Relaxed structures from a DFT study of interstitial H near the interface of Si3N4 on the polar faces of GaN

They can include metastable forms and reference structures, such as a clean host or a free molecule. Learned potentials proposed many of the starting structures, and made any amorphous part.

A periodic cell (Ga150H43N292Si100, charge +1), relaxed in HSE06:
585
Lattice="11.0371 11.4701 0 -11.9201 11.4701 0 -0.2932 -0.2245 23.9293" pbc="T T T"
H -4.238 10.291 0.023
H 7.247 10.319 0.022
N -1.759 12.697 0.44
N 9.719 12.7 0.45
N 0.028 6.626 0.539
N -0.412 18.095 0.535
N -2.295 4.402 0.686
N -2.738 15.868 0.674
N 0.761 3.562 0.836
N 2.165 8.854 0.835
N -0.941 9.632 0.788
N -7.177 11.085 0.777
N 4.306 11.086 0.776
N -4.928 13.43 0.815
N 6.554 13.433 0.825
N -8.083 14.18 0.837
N 3.399 14.181 0.835
N 0.323 15.03 0.827
N -5.794 16.447 0.755
N 5.69 16.449 0.762
N 1.723 20.328 0.836
N -1.384 21.103 0.794
N 3.053 5.773 0.885
N -3.175 7.355 0.929
N -6.215 8.077 0.901
N 5.26 8.076 0.892
N -10.238 11.9 0.871
N 1.246 11.897 0.857
N 2.617 17.242 0.88
N -3.618 18.824 0.925
N -4.063 10.398 1.009
N 7.418 10.405 1.011
Ga -3.181 13.962 1.244
Ga -1.345 7.837 1.349
Ga -2.249 10.967 1.314
Ga 9.231 10.971 1.321
Ga 8.299 13.968 1.254
Ga -1.788 19.304 1.342
Ga 0.401 1.681 1.365
Ga -0.527 4.873 1.414
Ga 4.751 6.258 1.41
Ga 1.778 7.027 1.365
Ga 0.839 10.178 1.39
Ga -5.392 11.735 1.446
Ga -0.038 13.145 1.353
Ga -6.231 14.639 1.402
Ga 5.249 14.642 1.408
Ga -0.971 16.334 1.398
Ga -4.079 17.022 1.439
Ga 4.313 17.729 1.414
Ga 1.343 18.497 1.353
Ga 0.397 21.649 1.397
Ga 2.58 4.079 1.465
Ga -3.633 5.559 1.456
Ga 6.993 8.617 1.546
Ga -7.564 9.335 1.495
Ga 3.914 9.336 1.491
Ga 6.086 11.739 1.453
Ga -8.545 12.369 1.454
Ga 2.935 12.369 1.451
Ga 2.141 15.548 1.46
Ga -4.48 8.611 1.562
N 0.351 1.738 3.348
N -0.512 4.829 3.337
N -1.375 7.842 3.313
N -2.261 10.932 3.296
N 9.22 10.932 3.308
N -0.088 13.203 3.332
N -3.124 13.965 3.265
N 8.358 13.97 3.279
N -0.955 16.283 3.318
N 1.258 18.559 3.342
N -1.819 19.303 3.312
N 2.566 3.996 3.409
N -3.603 5.546 3.379
N 4.813 6.314 3.383
N 1.688 7.087 3.353
N -7.574 9.359 3.417
N 3.907 9.362 3.412
N 0.813 10.117 3.364
N -5.39 11.658 3.401
N 6.093 11.66 3.409
N -8.45 12.411 3.411
N 3.036 12.413 3.404
N -6.272 14.722 3.365
N 5.212 14.728 3.371
N 2.128 15.466 3.404
N -4.053 17.001 3.36
N 4.376 17.783 3.386
N 0.367 21.586 3.375
N -4.479 8.608 3.467
N 6.994 8.615 3.453
Ga -4.91 13.459 3.948
Ga 0.8 3.508 3.998
Ga -2.267 4.266 3.979
Ga 3.021 5.803 3.974
Ga -0.054 6.599 4.015
Ga -3.128 7.331 4.016
Ga 2.119 8.857 4.02
Ga -0.95 9.642 3.974
Ga -4.023 10.423 4.005
Ga 7.455 10.423 4.009
Ga -10.242 11.916 3.987
Ga 1.242 11.915 3.979
Ga -1.829 12.699 3.986
Ga 9.648 12.702 3.999
Ga 6.569 13.463 3.955
Ga -8.023 14.2 4.023
Ga 3.46 14.199 4.025
Ga 0.362 14.967 3.986
Ga -2.712 15.727 3.966
Ga -5.825 16.49 4.009
Ga 5.662 16.496 4.019
Ga 2.586 17.27 3.972
Ga -0.481 18.044 3.973
Ga -3.594 18.787 3.973
Ga 1.677 20.327 4.024
Ga -1.395 21.106 3.971
Ga -6.251 8.079 4.058
Ga 5.223 8.08 4.052
Ga -7.135 11.151 4.055
Ga 4.343 11.153 4.057
N -2.263 4.272 5.934
N 3.019 5.801 5.944
N -0.951 9.642 5.935
N -4.916 13.45 5.925
N 6.566 13.451 5.932
N 0.373 14.961 5.944
N -2.708 15.733 5.922
N 2.582 17.269 5.943
N -0.484 18.004 5.914
N -3.62 18.783 5.91
N -1.386 1.208 5.974
N 0.806 3.506 5.958
N -0.068 6.579 5.963
N -3.137 7.341 5.958
N -6.257 8.093 5.995
N 5.225 8.091 5.989
N 2.131 8.87 5.969
N -4.025 10.409 5.958
N 7.465 10.407 5.973
N -7.138 11.151 6.001
N 4.349 11.154 6.003
N -10.242 11.912 5.975
N 1.251 11.918 5.956
N -1.826 12.685 5.952
N -8.025 14.206 5.976
N 3.462 14.207 5.977
N -5.818 16.489 5.952
N 5.674 16.499 5.962
N 1.677 20.343 5.983
N -1.404 21.073 5.953
Ga -1.841 19.248 6.441
Ga -4.052 16.996 6.546
Ga 0.379 1.732 6.624
Ga -2.72 2.493 6.577
Ga 2.576 4.022 6.595
Ga -0.5 4.789 6.59
Ga -3.596 5.552 6.562
Ga 4.78 6.294 6.592
Ga 1.711 7.082 6.59
Ga -1.377 7.875 6.6
Ga -4.477 8.622 6.575
Ga 6.999 8.617 6.566
Ga -7.588 9.366 6.615
Ga 3.893 9.367 6.609
Ga 0.809 10.144 6.616
Ga -2.263 10.904 6.607
Ga 9.226 10.892 6.619
Ga -5.359 11.673 6.595
Ga 6.122 11.674 6.602
Ga -8.472 12.429 6.609
Ga 3.006 12.43 6.618
Ga -0.059 13.186 6.616
Ga -3.159 13.95 6.576
Ga -6.251 14.702 6.583
Ga 5.231 14.711 6.589
Ga 2.137 15.486 6.591
Ga -0.937 16.226 6.573
Ga 4.343 17.765 6.596
Ga 1.272 18.544 6.581
Ga 0.348 21.608 6.623
N -1.865 19.136 8.396
N -2.738 2.523 8.534
N -0.488 4.794 8.545
N -3.605 5.574 8.501
N -6.692 6.29 8.545
N 4.791 6.289 8.542
N 1.718 7.088 8.534
N -4.488 8.63 8.521
N 7.003 8.634 8.518
N -3.161 13.958 8.531
N -6.25 14.703 8.537
N 5.222 14.709 8.542
N -0.924 16.228 8.529
N -4.053 17.012 8.488
N 1.274 18.564 8.53
H -1.612 20.109 8.471
N 0.389 1.736 8.609
N 2.58 4.021 8.558
N -1.372 7.904 8.551
N -7.599 9.358 8.558
N 3.894 9.357 8.551
N 0.818 10.143 8.589
N -10.672 10.167 8.629
N -2.264 10.905 8.57
N 9.232 10.927 8.612
N -5.369 11.662 8.559
N 6.12 11.661 8.569
N -8.447 12.447 8.569
N 3.009 12.434 8.576
N -0.049 13.185 8.591
N 2.135 15.489 8.553
Ga -2.278 4.325 9.131
Ga -0.054 6.607 9.139
Ga -3.147 7.361 9.121
Ga -6.246 8.082 9.141
Ga 5.229 8.083 9.138
Ga -2.716 15.756 9.12
Ga -0.46 18.005 9.13
Ga -3.643 18.789 9.112
Ga -1.417 1.311 9.201
Ga 0.838 3.534 9.245
Ga -5.353 5.019 9.158
Ga 3.015 5.805 9.198
Ga -9.345 8.855 9.246
Ga 2.134 8.858 9.22
Ga -4.033 10.397 9.189
Ga 7.444 10.397 9.219
Ga -7.146 11.138 9.18
Ga 4.322 11.14 9.177
Ga -1.831 12.691 9.19
Ga -4.925 13.446 9.185
Ga 6.54 13.454 9.192
Ga -8.01 14.236 9.215
Ga 3.454 14.22 9.213
Ga 0.398 14.963 9.235
Ga -5.8 16.478 9.154
Ga 2.578 17.266 9.197
Ga -0.931 9.678 9.283
Ga 1.269 11.904 9.279
Ga -10.152 11.976 9.284
Ga -1.251 21.661 9.604
N -3.134 7.38 11.037
N -2.716 15.815 11.044
N -0.503 18.122 11.042
N -3.563 18.862 11.019
N -1.419 1.249 11.145
N -2.279 4.347 11.054
N -5.337 4.986 11.109
N 3.009 5.807 11.144
N -0.058 6.637 11.059
N -6.232 8.047 11.078
N 5.252 8.047 11.075
N -7.195 11.095 11.115
N 4.281 11.09 11.114
N -1.854 12.714 11.13
N -5.771 16.459 11.105
N 2.561 17.279 11.143
N 0.831 3.535 11.241
N -9.335 8.844 11.198
N 2.148 8.833 11.178
N -4.048 10.397 11.16
N 7.436 10.402 11.185
N -4.923 13.436 11.153
N 6.55 13.436 11.158
N -8.017 14.235 11.169
N 3.454 14.229 11.169
N 0.388 15.004 11.231
N -0.923 9.743 11.317
N -10.199 11.904 11.261
N 1.278 11.897 11.259
N -1.358 21.279 11.455
Ga -0.957 16.341 11.649
Ga -2.715 2.583 11.705
Ga -0.517 4.875 11.658
Ga -3.609 5.63 11.72
Ga -6.681 6.252 11.709
Ga 4.802 6.251 11.708
Ga -1.387 7.899 11.735
Ga -4.478 8.588 11.707
Ga 6.998 8.587 11.711
Ga 3.931 9.278 11.75
Ga -5.437 11.633 11.721
Ga 6.024 11.635 11.724
Ga -3.141 14.036 11.694
Ga -4.041 17.095 11.711
Ga -1.827 19.373 11.732
Ga 1.675 7.055 11.818
Ga -7.535 9.283 11.755
Ga -0.087 13.183 11.843
Ga -6.245 14.691 11.778
Ga 5.22 14.692 11.778
Ga 1.236 18.526 11.822
Ga 0.357 1.726 11.855
Ga 2.611 4.06 11.927
Ga -2.348 11.003 11.864
Ga -8.416 12.445 11.865
Ga 3.047 12.434 11.859
Ga 2.164 15.525 11.923
Ga 0.93 10.105 12.009
Ga 9.077 11.056 11.983
Ga -10.489 10.128 12.095
H 0.213 1.499 13.393
H -8.213 12.576 13.445
H 3.31 12.587 13.443
H -0.225 12.994 13.386
N -2.967 14.421 13.545
N -2.532 2.954 13.555
N -0.68 5.198 13.59
N -3.393 5.774 13.634
N -6.463 6.095 13.604
N 5.022 6.09 13.603
N -1.484 7.814 13.63
N -4.495 8.275 13.595
N 6.984 8.269 13.593
N -5.81 11.491 13.555
N 5.672 11.494 13.558
N -1.116 16.672 13.58
N -3.826 17.243 13.623
N -1.925 19.286 13.623
N 1.398 7.13 13.74
N -7.417 8.675 13.746
N 4.059 8.672 13.74
N 0.954 18.612 13.739
N 2.952 4.277 13.802
N 2.508 15.75 13.799
N -2.89 11.469 13.937
N -6.34 14.598 13.875
N 5.134 14.602 13.872
H -0.015 4.534 14.013
N -9.892 9.823 13.986
N 1.568 9.813 13.959
N 8.587 11.476 13.965
H -0.451 16.007 14.004
Si -2.32 4.577 14.083
H -7.21 9.607 14.135
H 4.265 9.603 14.129
H -5.371 14.854 14.094
H 6.103 14.856 14.092
Si -2.758 16.041 14.074
Si -3.077 7.415 14.154
Si -5.98 7.602 14.198
Si 5.494 7.6 14.196
Si -3.52 18.882 14.152
Si -0.22 6.836 14.268
Si -0.661 18.306 14.266
Si -7.366 16.112 14.365
Si 4.11 16.115 14.362
H 0.458 2.652 14.47
Si 2.382 8.335 14.483
H -2.152 10.975 14.486
H 9.325 10.987 14.527
H 0.018 14.126 14.461
Si 1.951 19.802 14.493
Si -4.513 11.181 14.624
Si 6.953 11.194 14.64
Si -6.296 12.812 14.599
Si 5.158 12.815 14.591
Si -3.07 13.187 14.711
Si 8.393 13.208 14.736
N 0.558 3.399 15.157
N 0.117 14.873 15.15
Si 2.18 3.912 15.275
Si -10.575 10.602 15.277
Si 0.9 10.595 15.255
N -4.647 12.847 15.291
N 6.817 12.854 15.299
Si 1.738 15.381 15.271
N -10.392 12.277 15.518
N 1.084 12.272 15.508
N -2.27 4.32 15.747
N -0.802 10.645 15.677
N -2.706 15.795 15.738
N -1.242 22.121 15.683
N -8.548 14.214 15.848
N 2.929 14.21 15.844
N -1.37 1.84 15.915
N -5.784 7.646 15.907
N 5.694 7.647 15.904
N -3.01 7.855 15.858
N -4.888 10.173 15.926
N 6.588 10.175 15.93
N -7.254 11.94 15.906
N 4.218 11.936 15.905
N -1.808 13.307 15.904
N -3.452 19.326 15.854
N -0.391 6.783 16.015
N -0.834 18.255 16.012
N -7.217 16.302 16.093
N 4.259 16.3 16.091
Si -0.856 3.463 16.177
N -8.671 8.038 16.176
N 2.807 8.039 16.17
Si -1.298 14.93 16.169
Si -0.092 0.808 16.294
Si -0.535 12.271 16.283
Si 2.581 12.648 16.28
Si -8.889 12.653 16.284
H -2.441 5.1 16.366
N 1.949 5.254 16.404
Si -4.44 8.587 16.44
Si 7.037 8.586 16.439
H -2.871 16.578 16.355
N 1.508 16.725 16.402
Si -1.673 7.579 16.9
Si -7.098 7.926 16.905
Si 4.378 7.927 16.901
N -10.191 10.022 16.905
N 1.29 10.023 16.893
Si -6.202 10.865 16.921
Si 5.27 10.865 16.924
Si -2.116 19.05 16.899
Si -7.385 14.812 16.988
Si 4.09 14.808 16.986
H -5.502 13.524 17.073
H 5.972 13.52 17.071
Si 3.443 5.394 17.207
Si 0.493 5.751 17.157
Si 3.001 16.862 17.207
Si 0.05 17.219 17.154
Si -0.362 10.194 17.298
Si -0.807 21.667 17.306
N -7.232 9.577 17.521
N 4.245 9.575 17.523
N -0.407 4.214 17.617
Si -8.964 9.16 17.605
Si 2.511 9.16 17.599
N -0.85 15.682 17.61
N -6.233 13.823 17.722
N 5.242 13.821 17.721
H -4.666 6.048 17.844
H -5.108 17.517 17.841
N -1.175 8.91 17.937
N -9.326 12.826 17.927
N 2.148 12.826 17.924
N -1.622 20.382 17.937
N -0.142 0.313 18.009
N -0.582 11.781 18.002
N -2.077 6.428 18.091
N 4.063 6.698 18.102
N -2.519 17.897 18.088
N 3.622 18.167 18.103
N 3.498 4.003 18.206
N -4.396 8.767 18.152
N 7.084 8.767 18.152
N -5.076 11.588 18.175
N 6.401 11.588 18.176
N 3.055 15.471 18.203
H -9.863 12.082 18.342
H 1.603 12.085 18.335
N 0.604 6.746 18.588
N 0.162 18.217 18.584
H -3.182 13.611 18.689
H 8.289 13.616 18.711
Si -3.547 5.989 18.8
Si -3.989 17.458 18.797
Si -4.11 10.359 18.879
Si 7.367 10.36 18.879
Si -9.242 14.197 18.943
Si 2.237 14.195 18.94
Si -1.855 15.357 19.049
N -1.823 2.208 19.124
Si -1.414 3.889 19.054
N -2.264 13.676 19.116
Si -6.021 12.744 19.155
Si 5.456 12.746 19.155
N -3.12 4.425 19.342
N -9.366 8.842 19.334
N 2.112 8.842 19.332
N -3.562 15.893 19.338
Si -1.113 0.683 19.426
Si -0.909 6.511 19.378
Si -1.552 12.151 19.418
Si -1.351 17.98 19.374
N -2.499 10.67 19.495
N 8.978 10.671 19.497
Si -1.369 9.294 19.637
Si -1.814 20.764 19.639
Si -4.975 8.122 19.718
Si 6.504 8.12 19.716
Si 4.277 6.273 19.824
Si 3.837 17.744 19.824
Si 1.604 7.262 19.937
Si 1.162 18.731 19.935
N 1.308 3.027 19.971
N -6.94 11.395 19.954
N 4.54 11.395 19.954
N 0.867 14.496 19.968
N -0.543 4.976 20.078
N -8.094 13.752 20.115
N 3.387 13.752 20.113
N -0.984 16.445 20.073
N -3.98 6.857 20.249
N -6.493 16.368 20.177
N 4.987 16.369 20.178
N -4.421 18.325 20.246
N 2.565 5.858 20.27
N -1.583 7.771 20.318
N -6.582 7.922 20.269
N 4.898 7.921 20.269
N -4.837 9.75 20.317
N 6.642 9.748 20.316
N 2.124 17.327 20.267
N -2.024 19.24 20.316
Si -4.366 4.044 20.439
N -5.518 13.945 20.364
N 5.962 13.947 20.364
Si -4.809 15.512 20.434
N -9.779 11.785 20.503
N 1.702 11.785 20.5
Si 1.13 4.655 20.614
N -0.023 9.886 20.584
Si -9.758 10.059 20.575
Si 1.721 10.059 20.573
Si 0.689 16.124 20.61
N -0.467 21.356 20.583
Si -6.694 9.735 20.801
Si 4.785 9.734 20.8
Si -8.145 12.194 20.8
Si 3.335 12.193 20.799
Si -7.021 14.828 20.757
Si 4.459 14.829 20.757
Si 0.694 13.065 21.05
N -0.485 0.93 21.141
Si 1.134 1.597 21.054
H -0.38 10.698 21.101
N -0.925 12.4 21.135
H -0.823 22.168 21.101
Si -2.787 7.368 21.47
N 0.696 7.357 21.548
H 0.151 8.217 21.498
Si -3.228 18.836 21.467
N 0.254 18.827 21.545
H -0.292 19.686 21.496
N -8.337 9.883 21.668
N 3.143 9.883 21.667
Si -4.215 10.087 21.915
Si 7.265 10.084 21.915
N -3.548 11.743 22.148
N -4.115 4.298 22.176
N 7.932 11.741 22.155
N -4.557 15.768 22.171
N 0.774 4.824 22.323
N -3.28 8.736 22.323
N 8.2 8.733 22.323
N 0.334 16.294 22.318
N -1.934 6.021 22.361
N -5.947 10.143 22.4
N 5.534 10.141 22.4
N -7.405 15.096 22.412
N 4.077 15.096 22.413
N -2.375 17.489 22.357
Si -1.67 1.251 22.507
N 1.675 2.295 22.54
N -1.357 3.026 22.527
H -4.351 12.29 22.475
H 7.128 12.286 22.479
N -7.847 12.402 22.475
N 3.635 12.402 22.474
Si -2.11 12.72 22.5
N 1.238 13.765 22.534
N -1.796 14.495 22.519
H -5.991 6.112 22.565
H 5.487 6.113 22.56
Si -0.168 6.229 22.642
Si -0.61 17.697 22.636
Si -2.509 4.391 22.839
Si -2.95 15.858 22.829
Si -6.137 16.185 22.933
Si 5.345 16.185 22.939
Si 0.379 3.346 23.042
Si -7.425 10.822 22.955
Si 4.056 10.822 22.954
Si -8.494 13.869 23.044
Si 2.988 13.869 23.043
Si -0.06 14.815 23.035
H 1.927 8.63 23.745
H -1.304 9.39 23.698
H 1.486 20.114 23.745
H -1.744 20.867 23.705
H -3.519 7.29 23.849
H -6.469 7.908 23.813
H 5.001 7.904 23.804
H -3.959 18.761 23.845
